{"formula": "HfO2/SiO2 on strained Si0.5Ge0.5(001) lattice-matched in plane to Si", "case": "Hf atom (bonded to 7 O at 1.96 to 2.40 Å; 0.3 Å into the amorphous SiO2 from the SiO2/HfO2 interface nearest the channel's lower face) in a stack", "xc": "DFT-HSE06", "remark": "one small model of the interface; the alloy is an ordered stand-in", "IAO atomic charge of hafnium in the electronic ground state [e]": 1.61}
{"formula": "orthorhombic Hf0.5Zr0.5O2(100) film on an amorphous SiO2 substrate", "case": "Hf atom (bonded to 7 O at 2.05 to 2.60 Å and 1 Cl at 2.52 Å; bonded to the added Cl; 0.8 Å into the orthorhombic Hf0.5Zr0.5O2 from the interface) at an O vacancy with added Cl (charge -1; 0.6 Å into the orthorhombic Hf0.5Zr0.5O2 from the interface) in a stack", "xc": "DFT-HSE06", "remark": "one small model of the interface; the alloy is an ordered stand-in", "IAO atomic charge of hafnium in the electronic ground state [e]": 1.58}